{"formula": "(110)-oriented MoNi2Zn surface", "sg": "P4/mmm, no. 123", "case": "9.3 Å slab", "xc": "r2SCAN+rVV10", "work function φ [eV]": 4.62}